trigonal BaSiTeO₆(21̄1̄2) slab in P312, No. 149
functional: r2SCAN+rVV10
ionization potential: 6.38 eV

cubic radium fluoride(111) slab in Fm3̄m, No. 225
functional: r²SCAN
ionization potential: 7.35 eV

orthorhombic sodium thiocyanate(011) slab in Pnma, No. 62
functional: r2SCAN+rVV10
ionization potential: 6.09 eV

tetragonal BaO₃(101) slab in P4̄2₁m, No. 113
functional: r²SCAN
ionization potential: 3.88 eV

monoclinic rubidium carbodiimide(001) slab in C2/m, No. 12
functional: r²SCAN
ionization potential: 2.41 eV

orthorhombic Mg₃WN₄(010) slab in Pmn2₁, No. 31
functional: r²SCAN
ionization potential: 4.78 eV

Ag2HgTeBr2 in Cmc21, (310) surface
functional: r²SCAN
ionization potential: 5.95 eV

ilmenite sodium bismuthate(0001) slab
functional: r²SCAN
ionization potential: 6.05 eV